Simulation summary

Experimentally, Sc2Se3 (Fddd) has a band gap of 2.13 eV.
Task: estimate the r2SCAN+D3(BJ) result for Sc2Se3 (space group C2/m).
Answer: calculated bandgap 1.05 eV

Task: estimate the AM05 result for SrAg2GeS3Se (space group P1).
Answer: calculated bandgap 0.19 eV

Q: What does HISS give for InGa2SbAs2 (space group Cm)?
A: The calculated bandgap is 0.90 eV.

Task: estimate the LAK result for L12 CrNi3 (space group Pm-3m) (+1% uniaxial strain along [001]).
Answer: calculated bandgap 0.00 eV